DFT results

| Crystal | Space group | Theory | Result |
|---|---|---|---|
| La6InSb (lanthanum indium antimonide) | P4/mmm | DFT-r2SCAN | bulk modulus 42 GPa |
| C14H14Cl2FeN3O3 | P-1 | r2SCAN+rVV10 | electrons per atom (filled shells, C 2p) 2.7; band centre from the valence band top (filled shells, C 2p) -5.03 eV; electrons per atom (filled shells, O 2p) 4.7; band centre from the valence band top (filled shells, O 2p) -3.55 eV; electrons per atom (filled shells, Cl 3p) 5.6; band centre from the valence band top (filled shells, Cl 3p) -1.64 eV |
| K3Tl3RuO8 | C2/m | DFT-r2SCAN | mean Bader charge (K) 0.84 e; mean Bader charge (Tl) 1.44 e; mean Bader charge (Ru) 1.95 e; mean Bader charge (O) -1.10 e |
| K2MgBe2Se4 (potassium magnesium beryllium selenide) | C2/m | DFT-r2SCAN | mean electron effective mass 0.49 electron masses |
| Ag3Au8Al2 | P2/m | DFT-r2SCAN | electrons per atom (filled shells, Ag 4d) 9.9; band centre from the Fermi level (filled shells, Ag 4d) -4.53 eV; electrons per atom (filled shells, Au 5d) 9.7; band centre from the Fermi level (filled shells, Au 5d) -4.82 eV; electrons per atom (filled shells, Al 3p) 2.4; band centre from the Fermi level (filled shells, Al 3p) -4.47 eV |
| KCO | I4/mmm | DFT-r2SCAN | electron mass (in the ab plane) 0.54 m_e; electron mass (along c) 1.3 m_e |
| LiBaNpO5 (lithium barium neptunium oxide) | C2/c | r2SCAN shifted to the HSE06 gap with spin–orbit coupling | computed onset above band gap 0.15 eV; onset of direct absorption at 10 per μm 4.06 eV; direct absorption at 589 nm 0.00 per μm; efficiency of an ideal solar cell 0.5 μm thick by direct absorption 5.8 % |
| Yb-Ga compound Yb3Ga8 | Immm | DFT-r2SCAN | mean Bader charge (Yb) 1.39 e; mean Bader charge (Ga) -0.52 e |
| Pd2InAl | P21 | DFT-r2SCAN | permittivity at 633 nm (ε1) -1.9; permittivity at 633 nm (ε2) 18 |
| KDyP4O12 | C2/c | DFT-r2SCAN | bulk modulus 39 GPa |
| KLiPuBr6 (potassium lithium plutonium bromide) | P-31c | r2SCAN+U | energy above hull 14 meV/atom; density 4.05 g/cm³ |
| C8H12N2O3 | P21 | r2SCAN+rVV10 shifted to the HSE06 gap | onset of direct absorption at 1 per μm 6.17 eV; computed onset above band gap 0.07 eV; onset of direct absorption at 10 per μm 6.31 eV; direct absorption at 589 nm 0.00 per μm; efficiency of an ideal solar cell 0.5 μm thick by direct absorption 0.0 % |